LuCu3Fe4O12 [No. 204] | r2SCAN+U | E_f -1.59 eV per atom
C11H11N5O4 [No. 2] | r2SCAN+rVV10 shifted to the HSE06 gap | direct absorption edge (α = 1 μm⁻¹) 3.49 eV | computed absorption edge offset above Eg 0.01 eV | direct absorption edge (α = 10 μm⁻¹) 3.50 eV | absorption coefficient at 589 nm from direct transitions 0.00 per μm | maximum theoretical PV efficiency for a 0.5-micrometer-thick absorber (direct absorption only) 1.3 %